Calculated properties

crystal, space group, case, method, remark, total spin-up minus spin-down population of the C atoms [electrons], total spin-up minus spin-down population of the Pt atoms [electrons], total spin-up minus spin-down population of the Si atoms [electrons]
4H-CSi, P6_3mc, "platinum at the silicon position, polytype 4H, defect charge -2, total spin 1, occupying the hexagonal silicon lattice site, point group close to C3v", DD-PBE0 on HSE06 geometries, the ground state is unsure, 0.97, 0.73, 0.31